PBEsol on HSE06 geometries gives a nearest-neighbor Mg_Hf–F_O pair in monoclinic HfO₂ in P2₁/c (net charge 0, electron spin 1/2, host O site with 3 bonds to Hf averaging 2.08 Å, symmetry close to C1) (remark: this charge is never the stable one) a net spin on all the F atoms of 0.00 electrons, a net spin on all the Hf atoms of -0.03 electrons, a net spin on all the Mg atoms of 0.00 electrons and a net spin on all the O atoms of 1.03 electrons. transition-state theory on HSE06-D3(BJ)//r2SCAN+rVV10 with a CCSD(T) cluster correction gives the etch step (*N)SiF3 + CHF3(g) → *N(CHF2) + SiF4(g) (CHF3 breaking the last Si-N back bond; once the site has reacted with 2 HF) on β-Si₃N₄(0001) surface with 6.0 NH₂ groups and 6.0 NH groups per nm² (simulation box with 1.50 nm² in-plane area) (remark: r2SCAN+rVV10 missed its lab check on barriers) a log10 of the rate of crossing the barrier in s⁻¹ (from the gas at 1 Torr, per free site, 25 °C) of -57.3, a log10 of the rate of crossing the barrier in s⁻¹ (from the gas at 1 Torr, per free site, 250 °C) of -32.4, a log10 of the rate of crossing the barrier in s⁻¹ (from the gas at 1 Torr, per free site, 600 °C) of -18.9, a log10 of the rate constant of crossing the barrier in s⁻¹ (from the adsorbed state, 25 °C) of -51.4, a log10 of the rate constant of crossing the barrier in s⁻¹ (from the adsorbed state, 250 °C) of -24.7 and a log10 of the rate constant of crossing the barrier in s⁻¹ (from the adsorbed state, 600 °C) of -10.4. HSE06 on r2SCAN geometries gives silicon-doped diamond (Fd-3m, 3.12% of C sites substituted, 5.5×10²¹ cm⁻³) (without spin-orbit coupling, periodic arrangement of neutral dopant atoms, undoped bulk r2SCAN cell dimensions) (remark: this method missed its lab check) a calculated change in the band gap on doping (between the host-like band edges) of -0.324 eV. r2SCAN gives Niᵢ migration in HfSiO₄ in I4₁/amd (path: the lowest for long-range travel along one line, charge +2) (remark: the supercell may bias an open shell's anisotropy; not checked against measurements) a slope of the migration barrier with tensile biaxial strain in the (001) plane of -91 meV/% and a slope of the migration barrier with tensile strain under uniaxial stress along [100] of -43 meV/%. DD-r2SCAN gives a Hᵢ center in MgO in Fm3̄m (M_tot = 1 μ_B at q = 0, M_tot = 0 μ_B at q = -1) (remark: one charge is never the lowest (negative U); such values missed their lab check) a relaxation energy (charge 0, from the geometry of charge -1) of 2.01 eV, a Huang Rhys factor (charge 0, from the geometry of charge -1) of 30, an effective phonon energy (charge 0, along the 0/-1 configuration coordinate) of 63 meV, a relaxation energy (charge -1, from the geometry of charge 0) of 2.27 eV, a Huang Rhys factor (charge -1, from the geometry of charge 0) of 32 and an effective phonon energy (charge -1, along the 0/-1 configuration coordinate) of 68 meV. HSE06 gives a nearest-neighbor Zn_Al–N_O pair in sapphire (Al₂O₃) (charge 0, spin 1, about C1 symmetry, nucleus: O with 3 Al at 1.83 to 1.93 Å and 1 Zn at 2.14 Å, 2.68 Å from the atom with the most spin) an isotropic ¹⁷O hyperfine coupling a of -8.79 MHz, an axial ¹⁷O hyperfine coupling b (A∥ = a + 2b) of -6.20 MHz, a quadrupole coupling eQVzz/h of ¹⁷O of 2.15 MHz, a field-gradient asymmetry η of 0.66, a net spin on the atom (in its Voronoi cell) of 0.070 electrons and a net s spin on the atom (in its PAW sphere) of 0.003 electrons. RPBE-D3//r2SCAN+rVV10 predicts that WF6 adsorbed on GaAs(100)-(2×2), ending in As dimers with one H each (coverage 0.78 per nm², intact) (remark: not checked against measurements) has an adsorption energy (negative if bound) of -0.14 eV. r2SCAN on HSE06 geometries predicts that a nearest-neighbor Sn_Si–Pt_Si pair in diamond cubic Si in Fd3̄m (charge +1, spin 1/2, about Cs symmetry, nucleus: Si with 3 Si at 2.34 to 2.36 Å and 1 Pt at 2.35 Å, with the most spin) has a net spin on the atom (in its Voronoi cell) of 0.199 electrons.